We ran HSE06 hybrid DFT on tetragonal InNi₂Lu₂ (P4/mbm) (relaxed using the r2SCAN functional) and found that its average carrier speed at the Fermi level is 5.78 ×10⁵ m/s. When a Ga atom (with a share of the trapped electrons; neighbours O at 1.90, 1.91 and 2.06 Å; nearest metal Zn at 2.50 Å; 1.68 Å from the defect) at an O vacancy (charge 0; the missing O was bonded to 2 Ga and 1 Zn; nearest metals Zn at 1.4 Å, Ga at 1.7 Å, Ga at 2.8 Å, Ga at 3.6 Å and In at 3.7 Å) in a-InGaZnO₄ at a low density of 5.24 g/cm³ is calculated with LAK on r2SCAN geometries (remark: such values missed their lab check; a learned potential made the glass), the nuclear quadrupole coupling constant C_Q of ⁷¹Ga is -31.7 MHz and the asymmetry parameter of the nuclear quadrupole interaction is 0.58. When a surface Co atom (bonded to 6 Si, and to S of the adsorbate; level with the adsorbate-free surface's top heavy atom) beside reacted SF6 (split into F3S (on Co) and 3 × F (on Si)) on clean CoSi₂(111) surface with Si–Co–Si trilayer termination (coverage 0.91 × 10¹⁴ cm⁻²) is calculated with PBEsol ΔSCF on r2SCAN+rVV10 geometries (remark: its lab check passed, but had no case like this; other products may be lower), the Co 2p3/2 relative binding energy (substrate line set to zero) is 0.78 eV. When gaseous FeCl2 (name: iron dichloride) is calculated with ωB97M-V//ωB97X-D3(BJ), the Fe 3d character of the excess-electron orbital in the relaxed anion is 60 %, the Fe 4s character of the excess-electron orbital in the relaxed anion is 38 % and the RMS radius of the excess-electron orbital in the relaxed anion is 1.4 angstrom. When gaseous CH2=CMeCOOMe (name: methyl methacrylate) is calculated with B2GP-PLYP-D3(BJ)//ωB97X-D3(BJ) (remark: not checked against measurements; the ion is at best metastable), the anion vertical electron detachment energy (VEDE) is 0.11 eV. We ran scalar-relativistic r2SCAN on the rubidium–tantalum neutral-atom pair in isolation (sign convention: + for a positive Ta end, state: lowest found) and found that its dipole moment at R = 0.8 Å is -2.16 D, its dipole moment at R = 0.9 Å is -1.46 D, its dipole moment at R = 1 Å is -1.32 D, its dipole moment at R = 1.1 Å is -0.88 D, its dipole moment at R = 1.2 Å is -0.69 D and its dipole moment at R = 1.3 Å is -0.45 D. When an O atom (bonded to 4 In; 2.83 Å from the defect) at interstitial H (charge -1; as a hydroxyl; nearest metals In at 2.4 Å, In at 2.5 Å, Ga at 2.8 Å, In at 2.9 Å and In at 3.0 Å) in amorphous In-Ga-O with In:Ga = 1:1 is calculated with r2SCAN meta-GGA (remark: such values missed their lab check; a learned potential made the glass; it may ionize in a larger cell; metals trap two of the electrons, and in HSE06 such forms are almost never as stable as charge +1; includes a lasting rearrangement of the glass), the oxygen-17 quadrupolar coupling C_Q is 1.75 MHz and the asymmetry parameter of the nuclear quadrupole interaction is 0.62. We ran ωB97M-V//ωB97X-D3(BJ) on gaseous SiClBr2I (name: dibromochloroiodosilane) (remark: not checked against measurements) and found that its VEA is 0.12 eV, its adiabatic electron affinity is 1.39 eV and its anion vertical electron detachment energy (VEDE) is 2.82 eV. We ran optB88-vdW//rev-vdW-DF2 on Br atom transfer from adsorbed SiBr₂I to the Si-terminated (112) surface of tetragonal MoSi₂, leaving SiBrI* (remark: the same calculation in rev-vdW-DF2 missed its lab check; the saddle has no imaginary mode on a rigid slab) and found that its activation energy from the adsorbed reactant is 0.17 eV. We ran HSE06 hybrid DFT on the Hf vacancy in hafnon (hafnium orthosilicate) (charge -3, spin 1/2, about Cs symmetry, nucleus: Hf with 8 O at 1.96 to 2.36 Å, 2.35 Å from the atom with the most spin) (remark: this charge is never the stable one; the isotropic part lacks core polarization) and found that its smallest-magnitude principal value of the ¹⁷⁷Hf hyperfine tensor is -11.8 MHz, its ¹⁷⁷Hf principal hyperfine coupling constant (middle by magnitude) is -12.3 MHz and its ¹⁷⁷Hf HFC principal value Aii (greatest in magnitude) is -13.6 MHz. We ran transition-state theory on rev-vdW-DF2//r2SCAN+rVV10 on the reaction HfCl4 → HfCl3* + Cl* at a full inhibitor layer of 1-hexene (bound by BuCHCH2 → C6H11* + ½ H2; 3.4 per nm²), less one molecule per cell, on bare (110) face of tungsten (1.48 nm² surface unit cell, gas-phase pressure of 10 Pa) (remark: not checked against measurements; from a constrained structure, not a true saddle; the inhibitors move aside, over an unknown barrier; the product can fall back, so it assumes a further step that takes 1 s; the top may be a constrained point on the way into the layer; with estimated vibrations) and found that its lg(r_net / s⁻¹) per site, competing pathways excluded, T = 150 °C is 1.2, its lg(r_net / s⁻¹) per site, competing pathways excluded, T = 250 °C is -1.7 and its lg(r_net / s⁻¹) per site, competing pathways excluded, T = 350 °C is -3.7. When V on Sn's site in rutile SnO2 (P42/mnm) (charge +1, no free-carrier scattering, 1e20 defects/cm³) is calculated with r2SCAN + T-matrix and Boltzmann transport (remark: this method missed its lab check on dopants that give free carriers; the change in the bonds probably reaches beyond the atoms calculated), the average defect scattering rate of 1.5 THz phonons from mass contrast alone is 0.25 ns⁻¹, the average defect scattering rate of 2 THz phonons from mass contrast alone is 0.82 ns⁻¹, the average defect scattering rate of 3 THz phonons from mass contrast alone is 5.0 ns⁻¹, the average defect scattering rate of 4 THz phonons from mass contrast alone is 23 ns⁻¹, the average defect scattering rate of 6 THz phonons from mass contrast alone is 46 ns⁻¹ and the average defect scattering rate of 8 THz phonons from mass contrast alone is 38 ns⁻¹. We ran HSE06 hybrid DFT on a N interstitial defect in Si (silicon) (charge 0, spin 1/2, about Cs symmetry, nucleus: Si with 1 N at 1.73 Å and 3 Si at 2.29 to 2.65 Å, with the most spin) (remark: the isotropic part lacks core polarization) and found that its ²⁹Si A-tensor principal component of least magnitude is -122 MHz, its median-magnitude eigenvalue of A(²⁹Si) is -122 MHz and its ²⁹Si principal hyperfine coupling constant of largest magnitude is -269 MHz. We ran RPBE//r2SCAN+rVV10 on the ligand transfer F* + Al(CH3)3 → CH3* + AlF(CH3)2, which hands CH3 to a top Ca atom (originally bonded to 7 F) on CaF2(111) (1.52 nm² cell) (remark: r2SCAN+rVV10 missed its lab check on barriers; no saddle was found; the barrier may be largely the molecule's release from another site; the ligand ends on another atom) and found that its activation energy from the adsorbed state is 1.45 eV. We ran r2SCAN+rVV10//rev-vdW-DF2 on the reaction Ti(CH2)Cl3* → TiCl3* + CH2* on Si-terminated C54-TiSi2(111) (remark: the same calculation in rev-vdW-DF2 missed its lab check) and found that its activation energy from the adsorbed reactant is 0.28 eV. When a Co interstitial defect in monoclinic hafnium dioxide (P2₁/c) (total spin moment of 1 μB in the +2 charge state and 2 μB in the +1 charge state) is calculated with HSE06 hybrid DFT (remark: a lower electronic state was found; such values missed their lab check), the FWHM at 0 K of the luminescence from electron capture by a centre of charge +2 is 0.62 eV. We ran PBE0-D3(BJ) on the gas-phase reaction cyclo[C(CH2CH3)CH2CH2CH2CH2CH] → cyclo[C(CH2CH3)CHCH2CH2CHCH] + H2 and found that its ν‡ (magnitude of the imaginary frequency) is 1041 cm-1, its shortest C-H distance in the transition state (breaking bond) is 1.624 Å, its longest C-H distance in the transition state (breaking bond) is 1.638 Å and its d(H–H) at the saddle point for the bond being formed is 0.907 angstrom. We ran B2GP-PLYP-D3(BJ)//ωB97X-D3(BJ) on the gas-phase ion-pair formation e⁻ + InMeF(dmp) → InMe(dmp)⁺ + F⁻ + e⁻ (dmp: 3-dimethylaminopropyl) (remark: not checked against measurements) and found that its thermochemical threshold at 0 K is 6.94 eV. When B in place of one N atom in the top plane of the TiN(100) surface is calculated with rev-vdW-DF2, the vertical offset of B above the highest atoms of the clean substrate is 0.19 angstrom, the B displacement from the ideal lattice site is 0.19 angstrom, the d_min(B–Ti) is 2.18 angstrom, the Bader charge on B is -1.47 e and the maximum host-atom displacement Δr_max is 0.05 angstrom. We ran r2SCAN+rVV10 on benzene adsorbed on bare anatase TiO2(101) (molecularly adsorbed at 0.86 per nm²) and found that its Ead (negative values indicate attraction to the surface) is -0.61 eV. We ran DFT (PBEsol) on the 180° domain wall on (110) in polar orthorhombic (Pca21) Hf0.5Zr0.5O2 (with the tetragonal pattern kept and the polar layers in register, cations ordered in planes that alternate along a) (remark: not checked against measurements) and found that its domain-wall energy is 318.2 mJ/m², its areal energy barrier for the whole domain wall to move by one step, oxygen not leaving its cation tetrahedron is 64.1 mJ/m² and its change of P across the DW, with O remaining inside its cation tetrahedron is 109.0 μC/cm². When the initial uptake of RuO4 after the inhibitor 1,3-dimethylimidazol-2-ylidene (100 Pa; a full layer wherever it stays) on bare Cu(111) versus methylated amorphous SiO₂ (a model of SiOCH), with 2.8 Si-CH₃ and 1.4 OH per nm² (gas-phase precursor at a pressure of 10 Pa) is calculated with transition-state theory on rev-vdW-DF2//r2SCAN+rVV10 (no better than guessing on published processes) (remark: this method missed its lab check on sticking probabilities; first steps on ideal surfaces, not a film's selectivity; one patch of a glass that a learned potential made; the slab may have a lower form; this approach missed its lab check on selectivity; uptake on Cu(111) may be too high; uptake on SiOCH may be too low), the log10 of the uptake rate ratio of Cu(111) to SiOCH at 150 °C is 13.8, the log10 of the uptake rate ratio of Cu(111) to SiOCH at 250 °C is 11.9 and the log10 of the uptake rate ratio of Cu(111) to SiOCH at 350 °C is 10.6. When the gas-phase dissociation Si(CH2Ph)Cl3 → SiCl3 + CH2Ph is calculated with r2SCAN-D4//ωB97X-D3(BJ) (remark: not checked against measurements), the dissociation energy at 0 K is 3.09 eV. We ran RPBE//rev-vdW-DF2 on CHCHCHCCCHO on the (110) surface of molybdenum (remark: the same calculation in rev-vdW-DF2 missed its lab check) and found that its formation energy E_f with respect to gaseous CH₄, H₂O and H₂ is 6.70 eV.